Computed values

1. Bi3O3(AsO4) (R3m), electrons: HSE06 + SOC S (900 K, doping 1e+18 cm⁻³) -730 μV K⁻¹, S (900 K, doping 1e+19 cm⁻³) -532 μV K⁻¹, S (900 K, doping 1e+20 cm⁻³) -334 μV K⁻¹, S (900 K, doping 1e+21 cm⁻³) -139 μV K⁻¹
2. Sr2ZrO4 (Pbam), holes: r²SCAN + SOC S (900 K, doping 1e+18 cm⁻³) 819 μV K⁻¹, S (900 K, doping 1e+19 cm⁻³) 621 μV K⁻¹, S (900 K, doping 1e+20 cm⁻³) 423 μV K⁻¹, S (900 K, doping 1e+21 cm⁻³) 229 μV K⁻¹
3. monoclinic HgCu<sub>2</sub>GeTe<sub>2</sub>Se<sub>2</sub> (No. 5), electron transport: HSE06 + SOC S (900 K, doping 1e+18 cm⁻³) -223 μV K⁻¹, S (900 K, doping 1e+19 cm⁻³) -255 μV K⁻¹, S (900 K, doping 1e+20 cm⁻³) -133 μV K⁻¹
4. rhombohedral ZrPbO<sub>3</sub> (No. 167), electron transport: HSE06 + SOC S (900 K, doping 1e+18 cm⁻³) -664 μV K⁻¹, S (900 K, doping 1e+19 cm⁻³) -466 μV K⁻¹, S (900 K, doping 1e+20 cm⁻³) -274 μV K⁻¹, S (900 K, doping 1e+21 cm⁻³) -121 μV K⁻¹
5. hexagonal AuLuSi (No. 187), electron transport: r²SCAN + SOC (remark: The undoped crystal's own electrons and holes change the coefficient by 10 μV/K or more up to 10²¹ per cm³ at 300 K, up to 10²¹ at 600 K and up to 10²¹ at 900 K, and the second set's often at heavier doping and lower temperature too. Those values hang on the overlap, and on giving electrons and holes the same relaxation time. r2SCAN can close a real gap. HSE06 gives these bands no gap) S (900 K, doping 1e+18 cm⁻³) -22 μV K⁻¹, S (900 K, doping 1e+19 cm⁻³) -22 μV K⁻¹, S (900 K, doping 1e+20 cm⁻³) -24 μV K⁻¹, S (900 K, doping 1e+21 cm⁻³) -38 μV K⁻¹
6. monoclinic Al<sub>4</sub>MgO<sub>7</sub> (No. 15), p-type conduction: HSE06 + SOC S (900 K, doping 1e+18 cm⁻³) 841 μV K⁻¹, S (900 K, doping 1e+19 cm⁻³) 643 μV K⁻¹, S (900 K, doping 1e+20 cm⁻³) 445 μV K⁻¹, S (900 K, doping 1e+21 cm⁻³) 253 μV K⁻¹
7. half-Heusler GaLiSi, electron transport: r²SCAN + SOC (remark: The undoped crystal's own electrons and holes change the coefficient by 10 μV/K or more up to 10¹⁹ per cm³ at 600 K and up to 10²⁰ at 900 K, and the second set's often at heavier doping and lower temperature too. Those values, of which some even have their sign reversed, hang on the gap, and on giving electrons and holes the same relaxation time. r2SCAN usually makes a gap too narrow. HSE06 gives these bands a gap of 0.54 eV) S (900 K, doping 1e+18 cm⁻³) 71 μV K⁻¹, S (900 K, doping 1e+19 cm⁻³) -14 μV K⁻¹, S (900 K, doping 1e+20 cm⁻³) -229 μV K⁻¹, S (900 K, doping 1e+21 cm⁻³) -125 μV K⁻¹
8. Ag2ZnSiTe4 (I-4), electrons: HSE06 + SOC S (900 K, doping 1e+18 cm⁻³) -567 μV K⁻¹, S (900 K, doping 1e+19 cm⁻³) -374 μV K⁻¹, S (900 K, doping 1e+20 cm⁻³) -206 μV K⁻¹, S (900 K, doping 1e+21 cm⁻³) -87 μV K⁻¹